1. unpassivated β-Ga₂O₃(010), reaction TiCl4 → TiCl3* + Cl* (dissociative adsorption), slab model with a 1.37 nm² lateral cell: RPBE//r2SCAN+rVV10 (remark: r2SCAN+rVV10 missed its lab check on barriers; a higher saddle may lie on the way; a lower path may exist; other bonds change too; the saddle covers only a later part of the step; the saddle covers only part of the step) reverse barrier 0.47 eV